Simulation summary

- Nb4Sn3 (I4/mmm), neutral Nb vacancy (10-fold site), 35-atom cell, Nb-rich: DFT (PBEsol) defect formation energy 2.03 eV
- Fe5Al8 (I-43m, No. 217), Pb substitutional on Al (Pb_Al) (11-fold site), 1 in 16: HSE06 hybrid DFT density of states within about 0.4 eV of the Fermi energy 0.288 states/eV per atom, electron spin polarization in an energy window around E_F -4.91 %, net spin magnetic moment per cell 24.56 Bohr magnetons, largest on-site spin moment 3.073 Bohr magnetons